First-principles data

amorphous HfO<sub>2</sub> with 6.7 OH per 100 Å² of surface, reaction C2H6ClOSi* + H* → C2H7ClOSi at a full inhibitor layer of dichlorodimethylsilane (bound by SiMe2Cl2 + H* → SiC2H6Cl* + HCl; 3.3 per nm²), surface cell area 1.19 nm² / transition-state theory on ωB97M-V//r2SCAN+rVV10 (remark: r2SCAN+rVV10 missed its lab check on layers' densities and losses; one patch of a glass that a learned potential made) / Arrhenius activation energy of desorption of the gaseous product (250 °C): 0.99 eV / log10 of the rate constant of desorption of the gaseous product in s⁻¹ (250 °C): 8.7
methylated amorphous SiO2 (a model of SiOCH), with 2.8 Si-CH3 and 1.4 OH per nm², reaction OH* + PhPO3H2 → C6H6O3P* + H2O (PhPO3H2 = phenylphosphonic acid), 1.45 nm² cell, gas at 10 Pa / transition-state theory on HSE06-D3(BJ)//r2SCAN+rVV10 (remark: not checked against measurements; one patch of a glass that a learned potential made; the slab may have a lower form) / Arrhenius activation energy of desorption of the gaseous product (250 °C): 0.34 eV / log10 of the rate constant of desorption of the gaseous product in s⁻¹ (250 °C): 11.9